Calculations on orthorhombic Pt3Au6ZnHg2 (Cmm2, #35) (-1% biaxial strain in the (100) plane) with HSEsol yield a theoretical band gap of 0.00 eV.
Calculations on cubic CaBeGe (F-43m, #216) with hybrid DFT (HSE06) yield a theoretical band gap of 1.10 eV.
Calculations on tetragonal GaAl2BN4 (I-4, #82) with hybrid DFT (HSE06) yield a theoretical band gap of 4.32 eV.
Calculations on rhombohedral ScInO3 (R-3, #148) with evGW0@PBEsol yield a theoretical band gap of 4.90 eV.
With DFT (LDA), we obtain for cubic TiTaWGa (F-43m, #216) (on the lattice of TiTaWAl) a theoretical band gap of 0.00 eV.
Calculations on orthorhombic MgZn3Se3Te (Amm2, #38) (+3% biaxial strain in the (001) plane, other dimensions held) with DFT (PBEsol) yield a theoretical band gap of 0.99 eV.
With DFT (LDA), we obtain for rhombohedral Y3ScO6 (R-3, #148) a theoretical band gap of 4.49 eV.
Calculations on Mg2Ga3AlO8 (R3m) with hybrid DFT (HSE06) yield a theoretical band gap of 4.99 eV.
Calculations on tetragonal ScZrCoZn (P4mm, #99) (+1.5% shear strain between [001] and [100]) with DFT (r2SCAN) yield a theoretical band gap of 0.00 eV.
Calculations on tetragonal ZnAlBSe4 (I-4, #82) with B1WC yield a theoretical band gap of 3.37 eV.
With DFT (r2SCAN), we obtain for trigonal SnGe3 (P3m1, #156) (-3% uniaxial strain along [11-20]) a theoretical band gap of 0.00 eV.
Calculations on cubic ZrV4W (F-43m, #216) (at 9 GPa) with optB88-vdW yield a theoretical band gap of 0.00 eV.
Calculations on Hg7Se5Te2 (R-3m) with WC yield a theoretical band gap of 0.00 eV.
Calculations on AlGa3S2Se4 (Cm) with hybrid DFT (HSE06) yield a theoretical band gap of 2.86 eV.
Calculations on AlB5P5As (Pm) with rMS-RPBEl (remark: doubtful: the gap is so narrow that the bands may be crossed or inverted) yield a theoretical band gap of 0.06 eV.
With DFT (r2SCAN), we obtain for cubic NbMo (Fd-3m, #227) a theoretical band gap of 0.00 eV.
Calculations on Ti2Ru2C3N (Cmmm) (on the lattice of Ti2Nb2C3N) with HSE12s yield a theoretical band gap of 0.00 eV.
Calculations on tetragonal CoNi5 (P4/mmm, #123) (-0.8% uniaxial strain along [110]) with r²SCAN+rVV10 yield a theoretical band gap of 0.00 eV.
Calculations on triclinic HgSc2SeTe3 (P1, #1) (on the lattice of HgAl2SeTe3) with hybrid DFT (HSE06) yield a theoretical band gap of 1.65 eV.
Calculations on monoclinic YScIn2N4 (C2/m, #12) with N12 yield a theoretical band gap of 1.73 eV.
Calculations on tetragonal TaV2N3 (P4/mmm, #123) (on the lattice of TaNb2N3) with WC yield a theoretical band gap of 0.00 eV.
With HSE03+SOC, we obtain for orthorhombic ZnAsS (Pmn21, #31) a theoretical band gap of 0.00 eV.
With hybrid DFT (HSE06), we obtain for tetragonal MgHgGe2P4 (I-4, #82) a theoretical band gap of 1.78 eV.
Calculations on monoclinic BaYBS4 (C2/m, #12) (on the lattice of BaBiBS4) with DFT (r2SCAN) yield a theoretical band gap of 2.20 eV.